According to DFT (r2SCAN), SrCu2SiS4 (No. 23) has an enthalpy of formation of -1.02 eV atom⁻¹.

According to DFT (r2SCAN), YFeCoP2 (I-4m2) has a ħω_p of 2.40 eV, an rms electron group velocity at EF of 2.70 ×10⁵ m/s, a resistivity–mean free path product (ρλ) of 25.4 ×10⁻¹⁶ Ω m², an ωp,min of 1.87 eV, a Drude plasma energy (maximum over directions) of 3.21 eV and a ρλ product along the best axis of 15.9 ×10⁻¹⁶ Ω m².

According to r²SCAN+rVV10, RaPuS3 (No. 62) has a Js of 0.33 T.

According to r²SCAN+rVV10, USe2Br2 (No. 12) has a magnetic moment per atom of 0.00 μB per atom.

According to hybrid DFT (HSE06), Zn2PAt (No. 122) has a computed bandgap energy of 2.18 eV.

At the DFT (r2SCAN) level, Sr4Rh3C5 (No. 12) shows a mean Bader basin volume V_Bader of Sr of 19.2 Å3, a mean Bader basin volume V_Bader of Rh of 24.9 Å3 and a mean Bader basin volume V_Bader of C of 15.3 Å3.

According to DFT (r2SCAN), Sc2ZnGe2 (No. 127) has a n(Ge 4p) per atom summed over filled states of 3.3 and a centre of gravity of the occupied Ge 4p states with respect to the Fermi energy of -3.34 eV.

At the r²SCAN+rVV10 level, C8H16N2O2S2 (No. 14) shows a magnitude of e²qQ/h at the N site of 2.56 MHz, a highest nuclear quadrupole resonance frequency of nitrogen of 2.19 MHz, a zz component of the S electric-field-gradient tensor in its principal axis system of -18.7 ×10²¹ V/m², an EFG asymmetry (S) of 0.90, a magnitude of e²qQ/h at the S site of 31.4 MHz and a highest nuclear quadrupole resonance frequency of sulfur of 17.7 MHz.